{"formula": "CuInSiTe3Se", "sg": "P1", "xc": "PBEsol", "directional harmonic mean hole mass ⟨1/m_h*⟩⁻¹ [mₑ]": 0.202}
{"formula": "NbS2Br2", "sg": "P-1", "xc": "r2SCAN+D3(BJ)", "remark": "without LO-TO splitting", "top zone-centre optical mode [cm-1]": 598}
{"formula": "Fr2KYI6", "sg": "Fm-3m", "case": "on the lattice of Fr2KYBr6", "xc": "PBEsol", "remark": "without LO-TO splitting", "top zone-centre optical mode [cm-1]": 242}
{"formula": "Ga2AlPAs2", "sg": "P3m1", "xc": "PBEsol", "directional harmonic mean hole mass ⟨1/m_h*⟩⁻¹ [mₑ]": 0.145, "arithmetic mean of the Voigt and Reuss shear moduli [GPa]": 44.51, "polycrystalline Young's modulus (Hill) [GPa]": 111.6, "elastic stiffness constant C11 [GPa]": 143.7, "elastic stiffness constant C12 [GPa]": 46.41}